r2SCAN meta-GGA predicts that the 24 In atoms in amorphous In-Ga-Zn oxide (In:Ga:Zn = 2:1:3) (defect-free, quenched sample 7) (remark: not checked against measurements; a learned potential made the glass) has an atom-to-atom spread (1σ) of the initial-state In 1s shift of 0.19 eV, a most negative initial-state In 1s XPS chemical shift from the mean binding energy of -0.37 eV and a highest In 1s binding energy shift from the atoms' average in the initial-state approximation of 0.30 eV.
r2SCAN meta-GGA predicts that the 48 In atoms in amorphous oxide of In and Zn in the atomic ratio 2:1 (undefected host, quenched structure no. 6) (remark: not checked against measurements; a learned potential made the glass) has an atom-to-atom spread (1σ) of the initial-state In 1s shift of 0.26 eV, a most negative initial-state In 1s XPS chemical shift from the mean binding energy of -0.50 eV and a highest In 1s binding energy shift from the atoms' average in the initial-state approximation of 0.45 eV.